First-principles data

orthorhombic ZnCl2 (100)/orthorhombic InI (001) heterojunction by r2SCAN+rVV10 with HSE06 band edges → VBM of ZnCl2 relative to InI -2.92 eV, CBM of ZnCl2 relative to InI 1.23 eV
cubic Na2O (111)/cubic ThO2 (111) heterojunction by r2SCAN+rVV10 with HSE06 band edges → VBM of Na2O relative to ThO2 0.390 eV, CBM of Na2O relative to ThO2 -2.05 eV
cubic InSb (110)/cubic Li2S (110) heterojunction by r2SCAN+rVV10 with HSE06 band edges → VBM of InSb relative to Li2S 1.95 eV, CBM of InSb relative to Li2S -2.29 eV
monoclinic Ba2ZnO3 (010)/cubic BaSnO3 (110) heterojunction, coincidence cell 2 by r2SCAN+rVV10 with HSE06 band edges → VBM of Ba2ZnO3 relative to BaSnO3 2.13 eV, CBM of Ba2ZnO3 relative to BaSnO3 4.01 eV
HfO2 (011) (Pbca)/tetragonal Sr3SiO5 (110) heterojunction by r2SCAN+rVV10 with HSE06 band edges → VBM of HfO2 relative to Sr3SiO5 -1.10 eV, CBM of HfO2 relative to Sr3SiO5 -0.702 eV
R-3m LaCuO2(11-20) on P-1 In4Sn3O12(001) by r2SCAN+rVV10 with HSE06 band edges → VBM of LaCuO2 relative to In4Sn3O12 1.97 eV, CBM of LaCuO2 relative to In4Sn3O12 3.01 eV
I4/mmm Ba4As2O(101) on 4H SiC(10-10), fit 2 by r2SCAN+rVV10 with HSE06 band edges → VBM of Ba4As2O relative to SiC 0.589 eV, CBM of Ba4As2O relative to SiC -1.42 eV
tetragonal SnO (001)/cubic SrTiO3 (100) heterojunction by r2SCAN+rVV10 with HSE06 band edges → VBM of SnO relative to SrTiO3 1.80 eV, CBM of SnO relative to SrTiO3 -1.29 eV
cubic ZnS (110)/cubic PbS (110) heterojunction by r2SCAN+rVV10 with HSE06 band edges → VBM of ZnS relative to PbS -1.10 eV, CBM of ZnS relative to PbS 1.86 eV
orthorhombic Sr3GeO (010)/cubic SrO (100) heterojunction by r2SCAN+rVV10 with HSE06 band edges → VBM of Sr3GeO relative to SrO 3.47 eV, CBM of Sr3GeO relative to SrO -0.644 eV
cubic Ag2O (110)/tetragonal CuAlSe2 (110) heterojunction by r2SCAN+rVV10 with HSE06 band edges → VBM of Ag2O relative to CuAlSe2 0.110 eV, CBM of Ag2O relative to CuAlSe2 -1.17 eV
Pm-3m LaAlO3(110) on R-3m Bi2Te3(0001) by r2SCAN+rVV10 with HSE06 band edges → VBM of LaAlO3 relative to Bi2Te3 -1.87 eV, CBM of LaAlO3 relative to Bi2Te3 2.73 eV
cubic InAs (110)/orthorhombic MgB4 (101) heterojunction, coincidence cell 2 by r2SCAN+rVV10 with HSE06 band edges → VBM of InAs relative to MgB4 -0.806 eV, CBM of InAs relative to MgB4 -1.19 eV
tetragonal MgF2 (110)/cubic TbNiSb (110) heterojunction by r2SCAN+rVV10 with HSE06 band edges (remark: 4f levels left out) → VBM of MgF2 relative to TbNiSb -7.32 eV, CBM of MgF2 relative to TbNiSb 1.87 eV
cubic CaO (100)/monoclinic Lu2Si2O7 (110) heterojunction by r2SCAN+rVV10 with HSE06 band edges → VBM of CaO relative to Lu2Si2O7 1.45 eV, CBM of CaO relative to Lu2Si2O7 0.0320 eV
rhombohedral ZnGeO3 (0001)/rhombohedral MoS2 (0001) heterojunction by r2SCAN+rVV10 with HSE06 band edges → VBM of ZnGeO3 relative to MoS2 -1.17 eV, CBM of ZnGeO3 relative to MoS2 1.88 eV
P43212 ZnP2(001) on Fd-3m Si(110), fit 2 by r2SCAN+rVV10 with HSE06 band edges → VBM of ZnP2 relative to Si -0.684 eV, CBM of ZnP2 relative to Si 0.325 eV
orthorhombic Sb2Se3 (100)/hexagonal Si3N4 (10-10) heterojunction by r2SCAN+rVV10 with HSE06 band edges → VBM of Sb2Se3 relative to Si3N4 0.879 eV, CBM of Sb2Se3 relative to Si3N4 -3.57 eV
cubic ZnTe (110)/orthorhombic ZrO2 (110) heterojunction, coincidence cell 2 by r2SCAN+rVV10 with HSE06 band edges → VBM of ZnTe relative to ZrO2 3.20 eV, CBM of ZnTe relative to ZrO2 -0.270 eV
cubic GaP (110)/tetragonal ZnP2 (001) heterojunction by r2SCAN+rVV10 with HSE06 band edges → VBM of GaP relative to ZnP2 -0.0956 eV, CBM of GaP relative to ZnP2 -0.00806 eV
P-4m2 InGaSb2(100) [zincblende (110)] on P-43m Cu3TaSe4(110) by r2SCAN+rVV10 with HSE06 band edges → VBM of InGaSb2 relative to Cu3TaSe4 0.958 eV, CBM of InGaSb2 relative to Cu3TaSe4 -1.32 eV
Pm-3m SrTiO3(100) on Fm-3m BaO(100) by r2SCAN+rVV10 with HSE06 band edges → VBM of SrTiO3 relative to BaO -0.156 eV, CBM of SrTiO3 relative to BaO -0.0468 eV
C2/c Y2SiO5(20-1) on P63/mmc WSe2(0001) by r2SCAN+rVV10 with HSE06 band edges → VBM of Y2SiO5 relative to WSe2 -2.12 eV, CBM of Y2SiO5 relative to WSe2 3.02 eV
orthorhombic BaSi2O5 (100)/rhombohedral SmSI (0001) heterojunction by r2SCAN+rVV10 with HSE06 band edges (remark: 4f levels left out) → VBM of BaSi2O5 relative to SmSI 0.0324 eV, CBM of BaSi2O5 relative to SmSI 3.54 eV